First-principles data

formula; symmetry; case; theory; remark; result
AlN; -; S_N, charge 0, spin 1/2, about Cs symmetry, nucleus: Al with 3 N at 1.88 to 1.89 Å and 1 S at 2.31 Å, with the most spin; HSE; -; "quadrupole coupling eQVzz/h of ²⁷Al 5.38 MHz; field-gradient asymmetry η 0.62; net spin on the atom (in its Voronoi cell) 0.279 electrons; net s spin on the atom (in its PAW sphere) 0.025 electrons; net p spin on the atom (in its PAW sphere) 0.065 electrons; net d spin on the atom (in its PAW sphere) 0.024 electrons"
alpha-Al2O3; R-3c; Ge on Al's site next to Zr on Al's site, charge +1, spin 1/2, about C3 symmetry, nucleus: Al with 6 O at 1.82 to 2.06 Å, 2.92 Å from the atom with the most spin, mean of 3 alike; DD-PBE0 on HSE06 geometries; this charge is never the stable one; "quadrupole coupling eQVzz/h of ²⁷Al -3.88 MHz; net spin on the atom (in its Voronoi cell) -0.001 electrons"